Calculated properties

Calculations on SrLa2Sc2O7 in I4/mmm with HSE06 yield a calculated lowest direct bandgap of 5.06 eV and a calculated Eg (with SOC) of 4.95 eV. Calculations on orthorhombic ReTiHf in No. 74 with r2SCAN yield a volume per atom of 18 Å3/atom.